Simulation summary

crystal & symmetry & system & functional & mean nearest-neighbour (NN) spacing [Å] & extent of the slab's atomic coordinates along the surface normal [Å] & minimum nearest-neighbour distance [Å] \\
\hline
VNbO5 & Cm & (010) facet, slab thickness = 3.7 Å & PBEsol & 1.734 & 2.680 & 1.609 \\
LaLuO3 & Pnma & (001) surface, 8.7 Å film & PBE & 2.206 & 7.463 & 2.098 \\